First-principles data

r2SCAN gives LiNa3C4N4 [Pm, monoclinic] a formation energy per atom of -0.32 eV atom⁻¹.

HSE06 gives the (010) surface plane of MoLaO4 [C2/c, monoclinic] (11.4 Å film) a magnetization M of 0.17 μB/atom.

SOGGA gives a tungsten-on-niobium substitution (WNb) in CuNb2C MAX phase (1 in 16) a density of states N(E) averaged over approximately E_F ± 0.4 eV of 0.651 states/eV per atom.

HSE06 predicts that SnAu5 [R32, rhombohedral] has a density of states N(E) averaged over approximately E_F ± 0.4 eV of 0.240 states/eV per atom.